{"compound": "ordered Rb0.5Na0.5MgF3", "space_group": "P4/mmm, tetragonal", "method": "DFT (PBE)", "mixing enthalpy with respect to Pm-3m RbMgF3 and Pm-3m NaMgF3 [meV atom⁻¹]": 6.489}
{"compound": "ordered Rb0.25Na0.75MgF3", "space_group": "Im-3m, cubic", "method": "vdW-DF-cx", "remark": "doubtful: it includes the strain energy of another functional's geometry", "mixing enthalpy with respect to Pm-3m RbMgF3 and Pm-3m NaMgF3 [meV atom⁻¹]": 4.322}